hexagonal CdTe (P6₃mc)
functional: PBE+D4
min. optical phonon freq. at Γ (imag. as negative): 21.52 cm-1